Computed values

| Crystal | Symmetry | System | Method | Remark | E<sub>f</sub> [eV] |
|---|---|---|---|---|---|
| InScYN<sub>3</sub> | I4mm | neutral V<sub>Sc</sub> defect, 30-atom simulation cell, with respect to the elemental phases | AM05 | doubtful: it includes the strain energy of another functional's geometry | 8.72 |
| SnAlMo<sub>2</sub>Ti<sub>4</sub> | R-3m | neutral Al<sub>Sn</sub> defect, 32-atom simulation cell, with respect to the elemental phases | PBE | - | -0.25 |
| WTaSe<sub>4</sub> | P-6m2 | neutral V<sub>W</sub> defect, 24-atom simulation cell, with respect to the elemental phases | PBEsol | doubtful: it includes the strain energy of another functional's geometry | 4.79 |
| rock-salt LaSe | Fm-3m | neutral V<sub>La</sub> defect, 32-atom host supercell, Se-rich regime | PET-OMat-S (machine-learned potential) | - | -2.08 |